DFT results

Formula, Space group, System, Functional, Average distance between Si and its 9 nearest neighbours [Å], Average distance between Ge and its 9 nearest neighbours [Å]
Ti2Ni2SiGe, #11, 2/2 superlattice, r2SCAN, 2.474, 2.516